{"formula": "CaB2O4", "sg": "Cccm", "xc": "r²SCAN", "me* [m_e]": 1.17}
{"formula": "C4H5IN2O", "sg": "P-1", "xc": "r2SCAN+D3(BJ)-ATM", "remark": "doubtful", "me* [m_e]": 1.47}
{"formula": "ordered VCoSi₀.₂₅Ge₀.₇₅", "sg": "P-43m", "xc": "PBEsol", "me* [m_e]": 0.38}
{"formula": "rhombohedral Se", "sg": "R-3", "case": "at 3 GPa", "xc": "vdW-DF3-opt2", "remark": "doubtful", "me* [m_e]": 0.17}